Calculated properties

bismuth thiophosphate (BiPS4) in I-4, on the lattice of InPS4 by HSE03 => theoretical Eg 0.7 eV